Simulation summary

r²SCAN run on V₅Si (#65) finished: D(EF) = 0.79 per eV per atom
r²SCAN run on Al₄Ti₈C₃O (#164) finished: D(EF) = 0.35 per eV per atom
r²SCAN run on GaZn₂Sc₂ (#12) finished: D(EF) = 0.75 per eV per atom
r²SCAN run on SnIn₉Mg₂ (#123) finished: D(EF) = 0.37 per eV per atom
r²SCAN run on SnAl₄Ag₁₅ (#123) finished: D(EF) = 0.29 per eV per atom
r²SCAN run on Sn₂Cu₂Ba (#129) finished: D(EF) = 0.44 per eV per atom
r2SCAN+rVV10 run on La4AsP2S (Imma) finished: D(EF) = 0.25 per eV per atom
r²SCAN run on Cu₂MgSrSi₂ (#164) finished: D(EF) = 0.39 per eV per atom
r²SCAN run on BiCo₆La₁₂ (#204) finished: D(EF) = 0.63 per eV per atom
r2SCAN+rVV10 run on LaTe₂S (#63) finished: D(EF) = 0.16 per eV per atom
r2SCAN+U+rVV10 run on MnHgF₂ (#166) finished: D(EF) = 0.013 per eV per atom
r2SCAN+rVV10 run on Sn₄Cs₃Br₁₂ (#229) finished: D(EF) = 0.13 per eV per atom
r²SCAN run on ZnPt₂Rh₂ (#12) finished: D(EF) = 0.86 per eV per atom
r²SCAN run on SnPtPd₃ (#62) finished: D(EF) = 0.38 per eV per atom
r²SCAN run on δ-plutonium finished: D(EF) = 2.32 per eV per atom
r²SCAN run on Ru₂Y₂Ge₂C (#12) finished: D(EF) = 0.50 per eV per atom
r²SCAN run on In₅NiY (#123) finished: D(EF) = 0.43 per eV per atom
r²SCAN run on GaNiSc (#62) finished: D(EF) = 0.58 per eV per atom
r²SCAN run on Ga₃Pt₄TaY₂ (#115) finished: D(EF) = 0.68 per eV per atom
r²SCAN run on Ru₂Mn (#8) finished: D(EF) = 0.73 per eV per atom
r²SCAN run on Co₈Nb₃Hf (#156) finished: D(EF) = 0.76 per eV per atom
r²SCAN run on LaAuN (P4/nmm) finished: D(EF) = 0.27 per eV per atom
r²SCAN run on AuMgCa (#62) finished: D(EF) = 0.47 per eV per atom
r²SCAN run on AuAgZr (#44) finished: D(EF) = 0.50 per eV per atom
r²SCAN run on SnMg₂Ca₈ (#71) finished: D(EF) = 0.66 per eV per atom
r²SCAN run on IrSc₃ (#62) finished: D(EF) = 0.59 per eV per atom
r²SCAN run on SnCu₂Y₂ (#71) finished: D(EF) = 0.67 per eV per atom
r²SCAN run on PdNiMg₂ (#123) finished: D(EF) = 0.29 per eV per atom
r²SCAN run on HfAu (P4/nmm) finished: D(EF) = 0.47 per eV per atom
r2SCAN+rVV10 run on La4P2Cl3 (P-3m1) finished: D(EF) = 0.43 per eV per atom
r2SCAN+rVV10 run on TiLaSb₂ (#129) finished: D(EF) = 0.30 per eV per atom
r²SCAN run on GaRu₃Sc₃Ge₂ (#189) finished: D(EF) = 0.41 per eV per atom